DFT results

Calculations on SiMe3Cl adsorbed on bare TiN(111), ending in Ti (undissociated, 1.08 molecules/nm²) with vdW-DF2 (remark: the same calculation in r2SCAN+rVV10 missed its lab check; at best metastable, as a reacted form is lower in r2SCAN+rVV10) yield an adsorption energy (negative if bound) of -0.60 eV. Calculations on one N atom replacing one O atom in amorphous Ga-Zn oxide (Ga:Zn atomic ratio 2:1) (at an O site with original Ga–O bond lengths of 1.86, 1.92 and 2.02 Å) with hybrid DFT (HSE06) (remark: a learned potential made the glass; not checked against measurements, and a related check on crystals missed; one site in one model; includes a lasting rearrangement of the glass) yield a (+/−) thermodynamic transition level above the valence band edge of 1.23 eV. Calculations on a Zn atom (neighbours O at 1.94, 2.07 and 2.08 Å; nearest metal In at 2.82 Å; 1.66 Å from the defect) with the most spin in its sphere at an O vacancy holding one H (charge 0; as H on metal; the missing O was bonded to 1 In, 1 Ga and 1 Zn; nearest metals Zn at 1.7 Å, In at 2.1 Å, Ga at 2.5 Å, Zn at 3.2 Å and Zn at 3.5 Å) in amorphous InGaZnO4 quenched at 270 K/ps with HSE06 on r²SCAN geometries (remark: not checked against measurements; a learned potential made the glass; the isotropic part lacks core polarization; this form is never the stable one in HSE06) yield an isotropic ⁶⁷Zn hyperfine coupling constant of 407 MHz, a principal value of A(⁶⁷Zn) with the smallest magnitude of 396 MHz, a ⁶⁷Zn HFC tensor principal value of intermediate magnitude of 397 MHz and a principal ⁶⁷Zn HFCC (largest in magnitude) of 428 MHz. With r²SCAN on HSE06 geometries, we obtain for the B_C defect in 4H-SiC (4H polytype, charge 0, spin 1/2, on the quasi-cubic site of C, about C1 symmetry, nucleus: C with 4 Si at 1.87 to 1.90 Å, 3.15 Å from the atom with the most spin) (remark: in a test radical the isotropic part was over 25% off the all-electron value) an A_iso(¹³C) of 4.29 MHz and a ¹³C anisotropic hyperfine parameter b (A∥ = a + 2b) of 2.95 MHz. With ωB97M-V//ωB97X-D3(BJ), we obtain for gaseous MoF2Cl3⁻ (anion of: trichlorodifluoromolybdenum) a spin degeneracy of the electronic ground state of 3. Calculations on one adsorbed Ru atom on a (110)-oriented Cu substrate compressed by 1.5% along both in-plane directions with transition-state theory on PBEsol with r²SCAN+rVV10's prefactor (remark: not checked against measurements) yield a hop frequency per pathway in the second easiest direction at 25 °C of 2.1e-26 s⁻¹, a hop frequency per pathway in the second easiest direction at 100 °C of 1.1e-18 s⁻¹, a hop frequency per pathway in the second easiest direction at 250 °C of 6.7e-10 s⁻¹ and a hop frequency per pathway in the second easiest direction at 400 °C of 5e-05 s⁻¹. Calculations on atomic O adsorbed on Ru(0001) precovered with 2.9 tmm per nm² (1.02 nm² cell, tmm: trimethylenemethane) with optB88-vdW//rev-vdW-DF2 (remark: the same calculation in rev-vdW-DF2 missed its lab check on clean surfaces) yield a formation energy (reference species: H2O(g), H2(g)) of -0.50 eV and a change in E_ads with respect to the pristine surface (positive = less strongly bound) of 0.18 eV. With DFT-PBEsol, we obtain for P21/c Hf0.5Zr0.5O2 with 3.12% of the cations replaced by Cd, charge-balanced by O vacancies at 1.56% site concentration (zero stress, one Zr16Hf15CdO63 special quasirandom structure (SQS)) (remark: not checked against measurements) a computed band gap (counting any defect levels) of 3.5 eV. Calculations on Si3Ge (P-4m2) with Al on 0.694% of the Si sites (2.5×10²⁰ cm⁻³) (ordered alloy, periodic array of neutral dopants, site beside 2 Si and 2 Ge, at the undoped r2SCAN lattice, site symmetry mm2, no spin-orbit coupling) with DFT (r2SCAN) (remark: not checked against measurements; another form is close in energy, and other methods may prefer it) yield an EV − EF of 0.153 eV and a distance of the Fermi level below the bottom of the conduction band of 0.669 eV. With PBE0-D3(BJ)//ωB97X-D3(BJ), we obtain for the gas-phase dissociative electron attachment e⁻ + SnCl4(PMe3) → SnCl3(PMe3) + Cl⁻ (remark: not checked against measurements) a 0 K thermochemical threshold energy of -0.23 eV. With HSE06-D3//r²SCAN+rVV10, we obtain for atomic F adsorbed on chlorinated monoclinic HfO2(-111), with 2.3 terminal Cl and 6.9 bridging Cl per nm² (coverage 0.76 per nm²) (remark: not checked against measurements) an adsorption energy (negative if bound) of -2.80 eV and an adsorption energy referenced to half a gas-phase F2 molecule of -2.03 eV. Calculations on the reaction AlH3(N(CH3)3)* → AlH3* + N(CH3)3* on Ir(111) precovered with 11.6 F per nm² (1.03 nm² of surface per periodic cell) with rev-vdW-DF2 (remark: this method missed its lab check on clean surfaces' barriers; only an estimate, as no saddle converged; the clean surface's value is doubtful) yield a transition-state energy relative to that on the clean surface, both referenced to the gas phase of -1.10 eV. With rev-vdW-DF2, we obtain for the reaction Co(acac)3* → Co(acac)2* + acac* on Si-terminated CoSi2(111) (acac: acetylacetonate) (remark: DFT didn't follow the whole path) a dTS(Co-O), breaking bond of 1.91 Å, a magnitude of the TS imaginary frequency with the slab atoms held fixed of 39 cm⁻¹, a transition-state net Bader charge of the adsorbate of -0.11 e and a ZPE correction to Ea,fwd of 0.01 eV. Calculations on ScNi4Sn (F-43m) (DFT-r2SCAN optimised crystal structure) with PBEsol + Boltzmann transport with a constant relaxation time (remark: the same calculation in r2SCAN missed its lab check on Hall coefficients for a constant mean free path) yield an ordinary Hall coefficient R0 in the weak-field limit at 295 K (negative for electron-like carriers) of 1.90 ×10⁻¹⁰ m³/C. With PBEsol ΔSCF on r²SCAN geometries, we obtain for a vacancy of Ca next to interstitial F in CaF2 (Fm-3m) (charge -1, atom: Ca with 8 F at 2.22 to 2.74 Å, 3.7 Å from the defect) (remark: such values missed their lab check, which had only other elements) a change in calcium 2p binding energy from its perfect-crystal value of -0.44 eV. With ωB97M-V without VV10//ωB97X-D3(BJ), we obtain for gaseous Cd(OH)2 (name: dihydroxocadmium) a total dipole moment of 1.74 D. Calculations on the reaction Hf(NMe2)4 → HfC8H24N4* (in which the surface's N-Si bond parts; Hf(NMe2)4 = tetrakis(dimethylamido)hafnium) on amorphous Si3N4 with 4.3 NH2 and 4.3 NH per 100 Å² of surface (at a gas pressure of 10 Pa, in a 1.16 nm² simulation cell) with transition-state theory on optB88-vdW//r²SCAN+rVV10 (remark: r2SCAN+rVV10 missed its lab check on sticking probabilities; its edge-sharing tetrahedra may be unusually reactive; one patch of a glass that a learned potential made; the adsorbed molecule has a nearly broken bond; the slab has a lower form; with estimated vibrations) yield a log10 of the forward rate constant from the adsorbed state (s⁻¹) at 250 °C of 1.5. With ωB97X-D3(BJ), we obtain for gaseous TiCl3(NH3) (name: amminetrichlorotitanium) a zero-point energy EZP of 1.150 eV and a highest vibrational frequency in the harmonic approximation of 3607 cm⁻¹. With optB88-vdW//r²SCAN+rVV10, we obtain for the reaction O-H* + MoO2Cl2 → O-MoO2Cl* + HCl at a full inhibitor layer of ethanol (bound by EtOH + OH* → C2H5O* + H2O; 4.1 per nm²), less one molecule per cell, on amorphous TiO2 with 4.1 OH per nm² (1.46 nm² cell) (remark: not checked against measurements; one patch of a glass that a learned potential made) a net reaction energy with reactants and products at infinite separation of 0.23 eV. With rev-vdW-DF2 on r²SCAN+rVV10 geometries, we obtain for one F atom on free-standing monolayer 1H-MoS2 with O in place of one S of the upper face (remark: r2SCAN+rVV10 missed the one such barrier measured; the atom probably desorbs more easily than it passes; partly strain, at r2SCAN+rVV10's lattice constant) a barrier to pass through the sheet from where it lands (from above) of 3.03 eV and a barrier to pass through the sheet from where it lands (from below) of 3.03 eV. Calculations on the reaction O-H* + MoO2Cl2 → O-MoO2Cl* + HCl at a full inhibitor layer of hexamethyldisilazane (bound by SiMe3(NHSiMe3) + H* → SiC3H9* + SiC3H11N; 2.8 per nm²) on a-SiO2 with a surface OH coverage of 4.1 per nm² (cell footprint 1.45 nm²) with rev-vdW-DF2//r²SCAN+rVV10 (remark: not checked against measurements; one patch of a glass that a learned potential made; the slab has a lower form) yield a ΔE‡ relative to the separated reactants of 0.99 eV, an activation barrier relative to the adsorbed state of 1.32 eV, an E(adsorbed products) − E(separated reactants) of 0.34 eV and a net reaction energy with reactants and products at infinite separation of 0.50 eV. With scalar-relativistic r²SCAN, we obtain for a free pair of neutral potassium and lutetium atoms (lowest electronic state found, unrestricted calculation) a total spin squared ⟨S²⟩ at an interatomic distance of 0.3 Å of 2.01, a total spin squared ⟨S²⟩ at an interatomic distance of 0.35 Å of 2.01, a total spin squared ⟨S²⟩ at an interatomic distance of 0.4 Å of 2.01, a total spin squared ⟨S²⟩ at an interatomic distance of 0.45 Å of 0.00, a total spin squared ⟨S²⟩ at an interatomic distance of 0.5 Å of 0.00 and a total spin squared ⟨S²⟩ at an interatomic distance of 0.6 Å of 0.00. Calculations on tris(dimethylamino)silane adsorbed on a full inhibitor layer of butanethiol (bound by BuSH → C4H9* + S* + ½ H2; 2.7 per nm²) on W (110), bare (cell footprint 1.48 nm²) with transition-state theory on r²SCAN+rVV10 (remark: not checked against measurements; with estimated vibrations) yield an Arrhenius E_des for intact molecular desorption at 250 °C of 0.76 eV, a log10 of the desorption prefactor of the molecularly adsorbed species in s⁻¹ at 250 °C of 18.3, a log10 of the rate constant for non-dissociative desorption in s⁻¹ at 150 °C of 9.3, a log10 of the rate constant for non-dissociative desorption in s⁻¹ at 250 °C of 11.0 and a log10 of the rate constant for non-dissociative desorption in s⁻¹ at 350 °C of 12.2. With DFT (r2SCAN), we obtain for a Ga atom (bonded to 4 O; 3.41 Å from the defect) at an O vacancy (charge +2; the missing O was bonded to 3 Ga; nearest metals Ga at 2.5 Å, Ga at 2.7 Å, Ga at 3.3 Å, Zn at 3.3 Å and Zn at 3.4 Å) in a-InGaZnO (In:Ga:Zn = 1:2:1) (remark: not checked against measurements; a learned potential made the glass; includes a lasting rearrangement of the glass; without the cell's charged background, about 0.2 eV higher per unit of positive charge; with the core hole its sign may differ) a ΔEB(Ga 1s, initial state) with respect to the pristine-film Ga average of 0.07 eV and an initial-state contribution to the Ga 1s binding energy shift, referenced to the same atom with no defect present of 0.34 eV. With PBEsol (partly with r²SCAN force constants) + T-matrix and Boltzmann transport, we obtain for the Zr_Sn defect in tetragonal rutile SnO2 (defect charge q = 0, n_def = 1 × 10^20 cm^-3, orientation-averaged) (remark: the same calculation in r2SCAN missed its lab check) a phonon thermal conductivity degradation (T = 300 K) of 7.4 % and a defect-induced thermal resistivity at 300 K of 2.1 m K/kW. With HISS, we obtain for an N vacancy near the interface of SiO2 on Si3N4 (5.8 Å into the amorphous Si3N4 from interface 1, at a site bonded to 3 Si, Fermi level at the VBM of amorphous Si3N4, against N2 molecules) (remark: one site in one model; includes a wider rearrangement of the stack; probably a metastable form; not checked against measurements) an E^f (q = -2) of 11.31 eV. With HSE06 on r²SCAN geometries, we obtain for an O atom (bonded to 2 In and 2 Zn; to 2 In and 1 Zn without the defect; 2.41 Å from the defect) at interstitial H (charge -1; as a hydroxyl; nearest metals Zn at 2.5 Å, In at 2.5 Å, Zn at 2.6 Å, Zn at 2.6 Å and In at 2.7 Å) in a-InGaZnO (In:Ga:Zn = 1:1:4) (remark: such values missed their lab check; a learned potential made the glass; it may ionize in a larger cell; metals trap two of the electrons, and in HSE06 such forms are almost never as stable as charge +1; includes a lasting rearrangement of the glass; the sign means little, as η is near 1) a nuclear quadrupole coupling constant C_Q of ¹⁷O of -1.86 MHz. Calculations on the gas-phase ion-pair formation e⁻ + PhNMe2 → Ph⁺ + NMe2⁻ + e⁻ (parent molecule: N,N-dimethylaniline) with ωB97M-V//ωB97X-D3(BJ) (remark: not checked against measurements) yield a 0 K thermochemical threshold energy of 11.62 eV. Calculations on NH3 adsorbed on the hydroxylated monoclinic ZrO2 (-111) surface (4.5 bridging OH/nm²) (undissociated, 0.75 molecules/nm²) with RPBE-D3//r²SCAN+rVV10 (remark: not checked against measurements; a bond of the surface opens) yield an adsorption energy (negative if bound) of -1.20 eV. With harmonic transition-state theory on RPBE//rev-vdW-DF2, we obtain for the reaction cyclo[C(C)CCHCHCHCH]* → CCHCHCHCHCC* on Mo(110) a 200 °C forward rate constant, log10(k/s⁻¹) of 3.9, a 300 °C forward rate constant, log10(k/s⁻¹) of 5.5, a 400 °C forward rate constant, log10(k/s⁻¹) of 6.7 and a log10(k_rev/s⁻¹) at 300 °C of -1.5. Calculations on a Zn atom (bonded to 5 O; 3.62 Å from the defect) at interstitial H (charge +1; as a hydroxyl; nearest metals Ga at 2.5 Å, Zn at 2.6 Å, In at 2.8 Å, In at 2.8 Å and In at 3.0 Å) in a-InGaZnO (In:Ga:Zn = 2:2:1) with DFT (r2SCAN) (remark: not checked against measurements; a learned potential made the glass; without the cell's charged background, about 0.2 eV higher per unit of positive charge; with the core hole its sign may differ) yield a ΔEB(Zn 1s, initial state) with respect to the pristine-film Zn average of 0.14 eV and an initial-state contribution to the Zn 1s binding energy shift, referenced to the same atom with no defect present of 0.00 eV. Calculations on the gas-phase dissociation InMe(AsH3)⁻ → In(AsH3) + CH3⁻ with ωB97M-V//ωB97X-D3(BJ) (remark: not checked against measurements; more diffuse functions might bind the anion more) yield a D(0 K) of 2.39 eV.